Within HSE06 on r2SCAN geometries, a Ga atom (bonded to 4 O; 2.72 Å from the defect) at interstitial H (charge -1; as H on metal; nearest metals Zn at 1.6 Å, Ga at 1.8 Å, Ga at 2.7 Å, In at 3.1 Å and Ga at 3.3 Å) in a-InGaZnO4 (remark: such values missed their lab check; a learned potential made the glass; usually not the lowest form at this charge; the sign means little, as η is near 1) is found to have a quadrupole coupling C_Q of ⁷¹Ga of -9.2 MHz.
The reaction O-[C4H12NSi]* + Zr(NMe2)4 → O-Zr(NMe2)3* + [C4H12NSi]NMe2 (Zr(NMe2)4 = tetrakis(dimethylamido)zirconium) at a full inhibitor layer of bis(dimethylamino)dimethylsilane (bound by SiMe2(NMe2)2 + H* → SiC4H12N* + C2H7N; 2.1 per nm²) on amorphous SiO2 with 4.1 OH/nm² (10 Pa gas pressure, 1.45 nm² cell) was studied in transition-state theory on HSE06-D3(BJ)//r2SCAN+rVV10 (remark: not checked against measurements; an unconfirmed saddle; one patch of a glass that a learned potential made; the slab has a lower form; with estimated vibrations), where its log10 of the rate constant of the reaction from the adsorbed state in s⁻¹ (250 °C) equals -11.3.